Calculated properties

LDA run on Heusler ScPt2Sn finished: average DOS within approximately ±0.2 eV of the Fermi level = 0.521 states/eV per atom, Fermi velocity averaged over the Fermi surface = 6.361 10⁵ m/s
PET-OMAD-S (machine-learned potential) run on Ca3CdHg2 (P-3m1, no. 164) finished: GH = 20.84 GPa, E_Hill = 52.87 GPa, ω_max(Γ) of the simulation cell = 172.3 cm^-1, mixing enthalpy with respect to Pm-3m CaHg and Pm-3m CaCd = 0.180 meV atom⁻¹, νH = 0.268, longitudinal sound velocity vl (polycrystalline) = 3.124 km s⁻¹